First-principles data

## AlMoO4 (space group Cmmm, no. 65), (311) face, O termination above O and AlMo, from the bulk band edges
HSE06 results
electron affinity: 5.56 eV

## Sr2Cu2CoO2S2 (space group I4/mmm, no. 139), (103) face, half a layer of OS2 termination above Cu, from the bulk band edges
HSE06 results
ionization potential: 4.93 eV